Computed values

O$_{8}$Ti$_{3}$V in Cmmm by r2SCAN (remark: doubtful: the average over energy may be far from the value at the Fermi level itself, and can even change the other way) → spin polarisation near the Fermi level 94.12 %
CdKSb(100) slab in P4/nmm, 11.9 Å film by PBEsol → calculated band gap 0.15 eV
4H-Ge in P63/mmc, neutral Li interstitial, 32-atom cell, from the pure elements by r2SCAN (remark: doubtful: it includes the strain energy of another functional's geometry) → defect formation energy -0.12 eV
ordered Mg$_{0.5}$Zn$_{0.5}$Se(11$\bar{2}$0) slab in P3m1, 8.2 Å film by HSE06@PBE → ionization potential 6.70 eV
bronze-phase O$_{2}$Ti, neutral Va$_{Ti}$ center (5-fold site), 36-atom cell by PBE → mean outward shift of the defect site's first shell of neighbours 0.256 Å, largest shift of a host atom 1.229 Å
CGeSi$_{2}$(11$\bar{2}$0) slab in R3m, 8.5 Å film by PBEsol → mean distance to the nearest neighbour 2.065 Å, distance between the film's outermost nuclei 8.610 Å, shortest distance between two atoms 1.783 Å
NbO$_{4}$Ti, (100) surface slab, about 10 Å thick ({110} on the underlying tetragonal axes) by PBE → density of states within about 0.2 eV of the Fermi level 0.451 states/eV per atom
ordered In$_{0.6}$Al$_{0.4}$As(100) slab in Imm2, 4.2 Å film by HSE06@PBE → electron affinity 3.48 eV
TiTa in Cmmm, (100) surface, 9.7 Å film by PBEsol → surface energy 2.23 J/m²
Hf$_{2}$S$_{8}$SnTi in Cm, 2D slab, 2 layers by LDA (remark: doubtful) → electron affinity 5.94 eV
Mg5Ge in R32, (10-10) surface, 7.8 Å film by PBE → calculated band gap 0.00 eV
AlAuSn$_{2}$ in P$\bar{3}$m1 by PBEsol → density of states within about 0.2 eV of the Fermi level 0.385 states/eV per atom
GeSi$_{10}$Sn in Cm, neutral Ge$_{i}$ center, 36-atom cell by LDA → calculated widest gap near the Fermi level 0.301 eV, calculated gap between filled and empty levels 0.000 eV
Al$_{4}$Ti(100) slab in C2/m, 10.8 Å film by LDA → density of states within about 0.2 eV of the Fermi level 0.567 states/eV per atom
A-type La$_{2}$O$_{3}$(0001) slab, 18.5 Å film by PBE → calculated smallest direct gap 4.031 eV [measured: La2O3 (C-form, Ia-3): optical gap = 5.6 eV (film, onset of strong absorption, UV absorption edge)]
Ga2AlAs3 in Imm2, (100) surface, 4.0 Å film by r2SCAN → ionization potential 5.63 eV
black As, 2D slab, 3 layers by LDA → density of states within about 0.2 eV of the Fermi level 0.102 states/eV per atom
Fe2Ni3 in C2/m by LDA → net moment 1.30 μB per atom [measured: Fe0.4Ni0.6 (alloy, Fm-3m): saturation moment per atom = 1.45 μB]
Ag$_{6}$InSn in P4/mmm, As$_{Sn}$ center, under +3% of biaxial strain in the (001) plane, 1 in 4 by LDA → lattice constant a 5.960 Å, lattice constant c 3.921 Å, mean distance from the doped site to its 12 nearest neighbours 2.902 Å, change in volume per atom -0.736 %
Al$_{2}$CuS$_{4}$ in R3m, 2D slab, 1 layer by LDA (remark: doubtful: it includes the strain energy of another functional's geometry) → energy of formation -0.81 eV per atom
Cs2AlGaS4 in C2 by SevenNet-l3i5 (machine-learned potential) → transverse speed of sound in a polycrystal 1.356 km/s, elastic Debye temperature 140.7 K
Al$_{3}$Co$_{2}$(100) slab in C2/m, 3.7 Å film by r2SCAN → density of states within about 0.2 eV of the Fermi level 0.520 states/eV per atom
hcp Cu in P63/mmc, (0001) surface, 4.1 Å film by r2SCAN → work function 4.79 eV [measured: Cu (fcc, Fm-3m): work function = 4.6 eV]
CSi in R3m, P$_{Si}$ center, under -1% of biaxial strain in the (111) plane, 1 in 16 by PBE+D3(BJ) (remark: doubtful: it includes the strain energy of another functional's geometry) → substitution energy 1.79 eV